Computed values

crystal	symmetry	theory	calculated band gap [eV]
O10 Sb1 Ta1 V2	Amm2	PBEsol+U	1.83